DFT results

crystal	symmetry	case	method	computed band gap [eV]	experiment
silicon nitride	P63/m, hexagonal	P = 15 GPa, initial space group P63/m	WC	4.28	Si3N4 (amorphous) at ambient pressure: band gap 5.0 eV (stoichiometric)
copper iron selenide	P-42m, tetragonal	(001) plane strained biaxially by +3%, remaining dimensions unchanged	DFT (PBEsol)	0.00	-